DFT results

| compound | symmetry | observed | functional | E_f [eV/atom] |
|---|---|---|---|---|
| monoclinic ordered Hf2.5Zr0.5S4 | Pm, No. 6 | - | r2SCAN | -1.71 |
| Ti2RuO6 | Cmmm | - | r2SCAN | -2.58 |
| orthorhombic BaB5C2N2H3 | Cmc21, No. 36 | - | HSE06 | -0.61 |
| Ca2Sb2O7 | Fd-3m | - | HSEsol | -2.25 |
| tetragonal MgZnSi2P4 | I-4, No. 82 | - | LAK | -0.48 |
| monoclinic Ba2NdReO6 | C2/m, No. 12 | - | r2SCAN | -2.82 |
| rhombohedral GeSi4As | R-3m, No. 166 | - | r2SCAN+D4 | -0.01 |
| orthorhombic La5Sc | Cmcm, No. 63 | - | LDA | 0.03 |
| orthorhombic LiCu3Si | Cmcm, No. 63 | - | r2SCAN | -0.15 |
| orthorhombic BaCaPd4Si4 | Pmma, No. 51 | - | r2SCAN | -0.74 |
| orthorhombic germanium difluoride | P212121, No. 19 | formation enthalpy -157.35 kcal/mol (298 K) | r2SCAN+D4 | -2.20 |
| Na2ZnSiO4 | Pc | - | r2SCAN | -2.35 |
| rhombohedral Ho6Ni13Ga3 | R-3m, No. 166 | - | r2SCAN | -0.52 |
| cubic antiperovskite Ca3BiN | - | - | r2SCAN | -1.22 |
| monoclinic Sr2ScNbO6 | P21/c, No. 14 | - | HSE06 | -3.24 |
| tetragonal lanthanum dicarbide | I4/mmm, No. 139 | formation enthalpy -17 kcal/mol, or -0.246 eV/atom (298 K) | r2SCAN+rVV10 | -0.33 |